## Zr2Pt2TeS2Se5 in Pm
MACE-MPA-0 (machine-learned potential) results
remark: doubtful: it includes the strain energy of another functional's geometry
Zr2Pt2S3Se5–Zr2Pt2Te3Se5 mixing energy (Pm endmembers as reference): 74.11 meV per atom